Computed values

With WC, we obtain for a 2D sheet of ordered TiS1.5Se0.5 a calculated minimum direct band gap of 0.418 eV.
With AM05, we obtain for AuBr (I41/amd) (at 4 GPa) a calculated minimum direct band gap of 1.012 eV.